Simulation summary

We ran LAK on r2SCAN geometries on an O atom (bonded to 3 In and 1 Ga; 2.92 Å from the defect) at an O vacancy (charge +2; the missing O was bonded to 2 Ga and 1 Zn; nearest metals Ga at 2.3 Å, Zn at 2.6 Å, Ga at 3.0 Å, Ga at 3.4 Å and Zn at 3.4 Å) in amorphous InGaZnO4 (remark: such values missed their lab check; a learned potential made the glass) and found that its C_Q(¹⁷O) is 3.41 MHz.

When an O atom (bonded to 1 In, 1 Ga and 1 Zn; 3.51 Å from the defect) at interstitial H (charge +1; as a hydroxyl; nearest metals Ga at 2.4 Å, Ga at 2.6 Å, In at 2.8 Å, Zn at 3.1 Å and In at 3.3 Å) in amorphous InGaZnO_x (In/Ga/Zn molar ratio 1/1/2) is calculated with r²SCAN (remark: such values missed their lab check; a learned potential made the glass), the C_Q(¹⁷O) is 5.67 MHz and the electric-field-gradient (EFG) asymmetry η is 0.59.

We ran LAK on r2SCAN geometries on an O atom (bonded to 1 In and 3 Ga; to 1 In and 2 Ga without the defect; 2.43 Å from the defect) at an O vacancy holding one H (charge +1; as H on metal; the missing O was bonded to 3 Ga; nearest metals Ga at 1.8 Å, Ga at 2.0 Å, Ga at 2.2 Å, Ga at 3.1 Å and Zn at 3.1 Å) in amorphous In-Ga-Zn oxide (In:Ga:Zn = 1:4:1) (remark: such values missed their lab check; a learned potential made the glass) and found that its C_Q(¹⁷O) is 2.64 MHz.